At the r2SCAN+rVV10 level, Cs4P3 [Cmcm] shows a total magnetic moment per atom of 0.00 μB/atom.